crystal; system; theory; remark; Ti 2p3/2 core-electron binding energy (CEBE) from EF on a scale anchored to one measured line [eV]
bare TiN(100); "surface Ti atom (bonded to 5 N, and to N of the adsorbate; level with the adsorbate-free surface's top heavy atom; one of 3 alike) beside reacted Sn(NMe2)4 (split into C6H18N3Sn (on Ti) and C2H6N (on Ti)), coverage 0.86 per nm²"; RPBE ΔSCF on r2SCAN+rVV10 geometries; "its lab check passed, but had no case like this; its calibration, in a metal, may not carry over; other products may be lower"; 455.03